amorphous SiO$_2$ with a surface OH density of 4.1 nm⁻², band of the O-H stretch of hydrogen-bonded OH bonded to Si (the higher in wavenumber of 2 such; one mode per cell) at the reacting site before the step (O)2Hf(NEtMe)2* + H2O → (O)2Hf(NEtMe)(OH)* + HNEtMe (earlier: Hf(NEtMe)4 binds at O-H and loses NEtMe as HNEtMe, then the grafted group loses NEtMe as HNEtMe to another O-H), slab model with a cell area of 1.5 nm² by r2SCAN+rVV10 (remark: not checked against measurements; one small patch, and a learned potential made the glass) → infrared intensity (per cell, field normal to the surface) 2.2 km/mol